{"formula": "N2_i molecule in a-In-Ga-Zn-O at an In:Ga:Zn atomic ratio of 1:4:1", "case": "charge 0, as an N2 molecule, with N bonded to Zn at 2.44 Å, and N bonded to no metal", "xc": "r²SCAN", "remark": "a learned potential made the glass", "distance between the two bonded nitrogen atoms [Å]": 1.095, "ω_max of the defect (harmonic, host fixed) [cm^-1]": 2374, "mean Bader charge on those nitrogen atoms [e]": -0.04}
{"formula": "molecular N2 at an interstitial site in a-InGaZnO4 generated with a cooling rate of 270 K/ps", "case": "charge 0, as an N2 molecule, with N bonded to In at 2.53 Å, and N bonded to no metal", "xc": "r²SCAN", "remark": "a learned potential made the glass", "distance between the two bonded nitrogen atoms [Å]": 1.093, "ω_max of the defect (harmonic, host fixed) [cm^-1]": 2401, "mean Bader charge on those nitrogen atoms [e]": -0.03}